Simulation summary

formula; symmetry; system; functional; remark; result
BeGeP2; I-42d; Li substituting for Be, 1 in 8; revPBE; doubtful; "total magnetic moment per cell 0.001 μB; largest atomic spin magnetic moment 0.000 μB"
Sc2InGaO6; R3; Ge substituting for In, 1 in 4; DFT (PBEsol); -; "total magnetic moment per cell 0.924 μB; largest atomic spin magnetic moment 0.269 μB"
ScAl3O6; R3; Zr substituting for Sc, 1 in 4; PBEsol+U; -; "total magnetic moment per cell 1 μB; largest atomic spin magnetic moment 0.482 μB"
Mg4HfTiO8; P2221, orthorhombic; neutral magnesium-site vacancy (VMg) (site 2 of 3), periodic cell with 28 atoms; r2SCAN meta-GGA; -; "total magnetic moment per cell 2 μB; largest atomic spin magnetic moment 0.503 μB"
Zn3TeO6 (zinc orthotellurate); R3, rhombohedral; neutral zinc-site vacancy (VZn) (site 1 of 3), periodic cell with 40 atoms; r2SCAN meta-GGA; -; "total magnetic moment per cell 2 μB; largest atomic spin magnetic moment 0.255 μB"
Y3LuO6; R3, rhombohedral; neutral fluorine at an interstitial site (F_i), periodic cell with 30 atoms; revPBE; -; "total magnetic moment per cell 1 μB; largest atomic spin magnetic moment 0.128 μB"
VNbO4; I41md, tetragonal; substitutional tungsten impurity at the niobium site (W_Nb), 16.7% W substitution; HSE06 hybrid DFT; -; "total magnetic moment per cell 13 μB; largest atomic spin magnetic moment 1.644 μB"
InAlSb2; R3m, rhombohedral; substitutional lead impurity at the aluminum site (PbAl), sublattice concentration 1/7; DFT (PBE); doubtful; "total magnetic moment per cell 0.012 μB; largest atomic spin magnetic moment 0.002 μB"
hausmannite (trimanganese tetraoxide); -; substitutional copper impurity at the manganese site (CuMn) (site 1 of 2), sublattice concentration 1/12; revPBE; not the ground state; "total magnetic moment per cell 46 μB; largest atomic spin magnetic moment 4.477 μB"
Lu2TaNbO8; P2, monoclinic; neutral antisite tantalum on the lutetium sublattice (TaLu) (site 1 of 2), periodic cell with 24 atoms; DFT (PBE); -; "total magnetic moment per cell 1.999 μB; largest atomic spin magnetic moment 0.520 μB"
Pb2FeTaO6 (lead iron tantalate); Fm-3m, cubic; neutral lead-site vacancy (VPb), periodic cell with 40 atoms; TPSS; not the ground state; "total magnetic moment per cell 18 μB; largest atomic spin magnetic moment 3.702 μB"
olivine-type magnesium thioaluminate; -; neutral magnesium-site vacancy (VMg), periodic cell with 28 atoms; DFT (PBEsol); doubtful: the moment doesn't fit the electron count, so bands are partly filled on this k-mesh; "total magnetic moment per cell 1.213 μB; largest atomic spin magnetic moment 0.200 μB"
Ga2AlN3; I-4m2, tetragonal; substitutional sulfur impurity at the nitrogen site (SN) (next to 4 Ga), sublattice concentration 1/15; PBE+D3(BJ); doubtful; "total magnetic moment per cell 0.217 μB; largest atomic spin magnetic moment 0.011 μB"
WMoSe4; P-6m2, hexagonal; neutral hydrogen at an interstitial site (H_i), periodic cell with 24 atoms; PBE+D3(BJ); doubtful; "total magnetic moment per cell 0.107 μB; largest atomic spin magnetic moment 0.023 μB"
β-bismuth tetratitanate; -; substitutional phosphorus impurity at the oxygen site (PO) (site 2 of 6), 9.09% P substitution; LAK; doubtful; "total magnetic moment per cell 1 μB; largest atomic spin magnetic moment 0.309 μB"
orthorhombic BTO; -; substitutional nitrogen impurity at the oxygen site (NO) (next to 2 Ti), sublattice concentration 1/18; PBE+U; -; "total magnetic moment per cell 1 μB; largest atomic spin magnetic moment 0.649 μB"
schafarzikite-type zinc antimonite; -; substitutional aluminum impurity at the zinc site (AlZn), sublattice concentration 1/4; HSE06 hybrid DFT; doubtful; "total magnetic moment per cell 0.000 μB; largest atomic spin magnetic moment 0.000 μB"
ordered In0.25Sc0.75N; Pmm2; mercury atom occupying a scandium lattice site (site 3 of 3), +2% biaxial strain in the (001) plane ({10-10} of the parent hexagonal lattice), 1 in 12 substituted; DFT (PBE); doubtful: the moment doesn't fit the electron count, so bands are partly filled on this k-mesh; "total magnetic moment per cell 0.703 μB; largest atomic spin magnetic moment 0.151 μB"
Ga4PAs3; I-42m, tetragonal; neutral phosphorus-site vacancy (VP), periodic cell with 32 atoms; DFT (PBE); doubtful; "total magnetic moment per cell 0.001 μB; largest atomic spin magnetic moment 0.000 μB"
rock-salt lead(II) telluride; Fm-3m, cubic; substitutional antimony impurity at the lead site (SbPb), 12.5% Sb substitution; r2SCAN meta-GGA; doubtful: the moment doesn't fit the electron count, so bands are partly filled on this k-mesh; "total magnetic moment per cell 0.773 μB; largest atomic spin magnetic moment 0.181 μB"
ZnCr2O4 (zinc chromite); I41/amd, tetragonal; substitutional indium impurity at the zinc site (InZn), sublattice concentration 1/4; DFT (PBEsol); doubtful; "total magnetic moment per cell 0.002 μB; largest atomic spin magnetic moment 2.755 μB"
Zn2HfSnO6; R3, rhombohedral; substitutional gold impurity at the zinc site (AuZn) (site 2 of 2), 25% Au substitution; DFT (PBEsol); doubtful; "total magnetic moment per cell 0.498 μB; largest atomic spin magnetic moment 0.211 μB"
LaBiFe2O6; R3, rhombohedral; substitutional cobalt impurity at the iron site (CoFe) (site 1 of 2), sublattice concentration 1/6; DFT (PBE); -; "total magnetic moment per cell 0.996 μB; largest atomic spin magnetic moment 3.688 μB"
In4GaP5; Cm, monoclinic; neutral indium-site vacancy (VIn) (site 4 of 4), periodic cell with 30 atoms; RPBE; doubtful; total magnetic moment per cell 1 μB
Ga5AlSb6; P3m1, trigonal; neutral aluminum interstitial (Al_i), periodic cell with 36 atoms; r2SCAN meta-GGA; doubtful; "total magnetic moment per cell 0.308 μB; largest atomic spin magnetic moment 0.023 μB"
Ru2GeSi; P21; Co substituting for Ru (next to 3 Ge, 6 Ru and 4 Si), 1 in 16; HSEsol; -; "total magnetic moment per cell 1 μB; largest atomic spin magnetic moment 1.598 μB"
ScInN2; R-3m, rhombohedral; substitutional lead impurity at the indium site (PbIn), -2% equibiaxial strain in (0001) ∥ cubic {111}, replacing 1 in every 7; r2SCAN+rVV10; -; "total magnetic moment per cell 0.968 μB; largest atomic spin magnetic moment 0.199 μB"
HfZrO4 (HZO); Pmn21, orthorhombic; substitutional scandium impurity at the zirconium site (ScZr), sublattice concentration 1/4; DFT (PBEsol); doubtful; "total magnetic moment per cell 0.111 μB; largest atomic spin magnetic moment 0.011 μB"
MgZnO2; R-3m; neutral Mg vacancy, under +2.4% of biaxial strain in the (0001) plane ({111} on the underlying cubic axes), 28-atom cell; r2SCAN meta-GGA; -; "total magnetic moment per cell 2 μB; largest atomic spin magnetic moment 0.171 μB"
Ti3NiO6; R3; Co substituting for Ti (site 3 of 3), 1 in 12; revPBE; -; "total magnetic moment per cell 5 μB; largest atomic spin magnetic moment 2.084 μB"
La2SbF2Cl; P4mm, tetragonal; neutral fluorine-site vacancy (VF), periodic cell with 24 atoms; PBEsol+D3; -; "total magnetic moment per cell 0.972 μB; largest atomic spin magnetic moment 0.212 μB"
Al2GaP3; P3m1, trigonal; substitutional lead impurity at the aluminum site (PbAl) (site 2 of 2), sublattice concentration 1/8; DFT (PBEsol); doubtful; "total magnetic moment per cell 0.000 μB; largest atomic spin magnetic moment 0.000 μB"